{"formula": "Fe2PtNi", "sg": "I4/mmm", "xc": "PET-OMat-S (machine-learned potential)", "remark": "without LO-TO splitting", "top zone-centre optical mode [cm-1]": 245}
{"formula": "orthorhombic Zn5STe4", "sg": "#44", "xc": "Stillinger-Weber (force field)", "remark": "without LO-TO splitting", "top zone-centre optical mode [cm-1]": 411}
{"formula": "monoclinic Mo2Hf2C3", "sg": "#12", "xc": "GGA-PBEsol", "remark": "without LO-TO splitting", "top zone-centre optical mode [cm-1]": 725}
{"formula": "monoclinic Sc5SiS5", "sg": "#12", "xc": "MACE-MPA-0 (machine-learned potential)", "remark": "without LO-TO splitting", "top zone-centre optical mode [cm-1]": 353}
{"formula": "rhombohedral Al3Cu2Ni2", "sg": "#160", "xc": "EAM (force field)", "remark": "doubtful: it relaxed to a cell whose proportions differ from the given one's by over 8%; without LO-TO splitting", "top zone-centre optical mode [cm-1]": 293}
{"formula": "CdZn4SSe4", "sg": "I-4m2", "xc": "Stillinger-Weber (force field)", "remark": "without LO-TO splitting", "top zone-centre optical mode [cm-1]": 426}
{"formula": "IrCo3Ni", "sg": "R3m", "xc": "r2SCAN meta-GGA", "remark": "without LO-TO splitting", "top zone-centre optical mode [cm-1]": 281}
{"formula": "tetragonal PtCs4O4", "sg": "#87", "xc": "SevenNet-l3i5 (machine-learned potential)", "remark": "without LO-TO splitting", "top zone-centre optical mode [cm-1]": 576}
{"formula": "hexagonal Ag7Au2", "sg": "#189", "xc": "GGA-PBEsol", "remark": "without LO-TO splitting", "top zone-centre optical mode [cm-1]": 172}
{"formula": "monoclinic Mo2SSe2Te", "sg": "#12", "xc": "rVV10", "remark": "without LO-TO splitting", "top zone-centre optical mode [cm-1]": 377}
{"formula": "hexagonal CoRu7", "sg": "#187", "xc": "GGA-PBEsol", "remark": "without LO-TO splitting", "top zone-centre optical mode [cm-1]": 280}
{"formula": "rhombohedral ZnCd4Se2Te3", "sg": "#160", "xc": "Stillinger-Weber (force field)", "remark": "without LO-TO splitting", "top zone-centre optical mode [cm-1]": 289}